DFT results

We ran HSE06 on C at an interstitial site near the interface of nitrided SiO2 on 4H-SiC(11-20) (0.9 Å into amorphous SiO2 from interface 2, bonded to 1 N at charge +2 and to 1 H + 1 O + 2 Si at charge -2) (remark: one site in one model; this method missed its lab check) and found that its +1/0 CTL referenced to the 4H-SiC VBM is 0.16 eV, its thermodynamic charge-transition level ε(+1/0) below the conduction-band minimum of 4H-SiC is 2.98 eV, its (+1/0) charge transition level above the VBM of amorphous SiO2 is 2.75 eV and its (+1/0) charge transition level below the CBM of amorphous SiO2 is 4.72 eV.